We ran DFT-r2SCAN on Ga₂Ir₂LaSc (space group P3̄m1, No. 164) and found that its D(EF) with spin-orbit interaction is 0.74 per eV per atom. We ran DFT-r2SCAN on AgCuF₆Hg (space group P4₂nm, No. 102) and found that its valence-band hole effective mass within the ab plane is 8.4 m_0 and its hole mass parallel to the c-axis is 12 m_0. We ran DFT-r2SCAN on Ga₄Mg₂Sc₃ (space group C2/m, No. 12) and found that its zz component of the Mg electric-field-gradient tensor in its principal axis system is 1.63 ×10²¹ V/m², its EFG asymmetry (Mg) is 0.34, its absolute value of the nuclear quadrupole coupling constant of magnesium is 7.85 MHz and its highest ν_NQR(Mg) is 2.30 MHz. We ran DFT-r2SCAN on AgIr₂O₆ (space group P3̄1m, No. 162) and found that its D(EF) with spin-orbit interaction is 0.51 per eV per atom.